Computed values

MnCu₈(1 1 0) slab (I4/mmm, tetragonal) | r2SCAN meta-GGA | work function φ: 4.42 eV
Y₂SeO₆ (P2₁2₁2₁, orthorhombic) | DD-RSH-CAM with spin-orbit coupling | theoretical DD-RSH-CAM Eg(min. direct) − Eg(fundamental): 0.03 eV
CsLa2CuSe4 (Cmcm) | r2SCAN meta-GGA | E_form: -1.84 eV/atom
SrZnSb₂ (P4/nmm, tetragonal) | r2SCAN+rVV10 | density ρ: 6.00 g/cm^3 | formation energy ΔEcp relative to the most competing phases: -10 meV atom⁻¹ | cohesive energy: 2.99 eV/atom | DOS(EF): 0.13 per eV per atom